Computed values

| Formula | Case | Theory | Remark | Stable charge across the gap of Si [e] |
|---|---|---|---|---|
| Si dangling bond (backed by three O) with added O near the interface of SiO2 on Si(110) | z = 4.3 Å into amorphous SiO2, with z = 0 at interface 2 | TASK | one site in one model; shallow levels aren't counted; a lower structure may be missing | -1 |